Simulation summary

With r²SCAN+U, we obtain for CoTe6O13 in P-1 (at 300 K) a grain-interior phonon thermal conductivity parallel to a at 100 nm grain size of 1.3 W/(m·K), a κL along b in a single 100 nm grain of 1.3 W/(m·K) and a phonon thermal conductivity in the c direction inside one 100 nm grain of 1.2 W/(m·K). With DFT-r2SCAN, we obtain for Fe1 Ni1 Sb2 Zr2 in R3m (at 300 K) a grain-interior phonon thermal conductivity parallel to a at 100 nm grain size of 10 W/(m·K), a κL along b in a single 100 nm grain of 10 W/(m·K) and a phonon thermal conductivity in the c direction inside one 100 nm grain of 10 W/(m·K).